Crystal & Space group & System & Theory & Remark & Result \\
\hline
Ga5PAs4 & #160 & under biaxial strain of -0.5% in the (0001) plane & DFT-PBE & - & E_strained − E_unstrained 0.655 meV atom⁻¹; average in-plane stress (tensile positive) -0.771 GPa \\
GeSSe & - & two-dimensional structure, biaxially strained in plane by -2% & HSE06+D3(BJ) & doubtful & electron affinity (EA) 5.5 eV \\